Calculated properties

- rhombohedral ScInSe2 (space group R-3m), temperature: 600, bands: hse06, doping: 21: r²SCAN's bands fitted to HSE06's (with spin-orbit coupling) bandgap of the input band structure (HSE06 with spin-orbit coupling, negative if the bands overlap) 0.51 eV
- rhombohedral Bi4CuSnIr7Te3Se8 (space group R3), temperature: 600, bands: hse06, doping: 19: r²SCAN's bands fitted to HSE06's (with spin-orbit coupling) bandgap of the input band structure (HSE06 with spin-orbit coupling, negative if the bands overlap) 0.86 eV
- rhombohedral Ge4Te3S (space group R3m), temperature: 300, bands: hse06, doping: 19: r²SCAN's bands fitted to HSE06's (with spin-orbit coupling) bandgap of the input band structure (HSE06 with spin-orbit coupling, negative if the bands overlap) 0.32 eV
- rhombohedral LaCo4Sn3Sb9 (space group R3), temperature: 300, bands: hse06, doping: 19: r²SCAN's bands fitted to HSE06's (with spin-orbit coupling) bandgap of the input band structure (HSE06 with spin-orbit coupling, negative if the bands overlap) 0.39 eV
- ScRhSe3 (space group R3c), temperature: 600, bands: hse06, doping: 21: r²SCAN's bands fitted to HSE06's (with spin-orbit coupling) bandgap of the input band structure (HSE06 with spin-orbit coupling, negative if the bands overlap) 0.41 eV
- monoclinic ZnGaAlGeN4 (space group Pc), temperature: 300, bands: hse06, doping: 19: r²SCAN's bands fitted to HSE06's (with spin-orbit coupling) bandgap of the input band structure (HSE06 with spin-orbit coupling, negative if the bands overlap) 3.87 eV
- trigonal Hf4Te3Se3S2 (space group P3m1), temperature: 300, bands: hse06, doping: 20: r²SCAN's bands fitted to HSE06's (with spin-orbit coupling) bandgap of the input band structure (HSE06 with spin-orbit coupling, negative if the bands overlap) 0.26 eV
- SbTeI (space group R-3), temperature: 600, bands: hse06, doping: 21: r²SCAN's bands fitted to HSE06's (with spin-orbit coupling) bandgap of the input band structure (HSE06 with spin-orbit coupling, negative if the bands overlap) 0.86 eV